Simulation summary

a mean-field microkinetic model on r2SCAN+rVV10//rev-vdW-DF2 (worse than guessing on published processes) predicts that Ru thermal ALD on Ru(0001) with Ru(CH₂CHCHCH₂)(CO)₃ as the precursor and CH₃CH(CH₃)OH as the co-reactant (doses: 10 Pa for 2 s then 100 Pa for 10 s, with 5 s purges) (remark: this model missed its lab check; the precursor already loosens a ligand as it lands; the model has no sink for the precursor's carbon, so any that stays limits growth; no growth of Ru, with solid C favoured; that may be false, as this functional puts deposition too far uphill) has a net Ru growth per cycle (200 °C) of 0.00 atoms/nm², a net Ru growth per cycle (300 °C) of 0.00 atoms/nm² and a net Ru growth per cycle (400 °C) of 0.00 atoms/nm².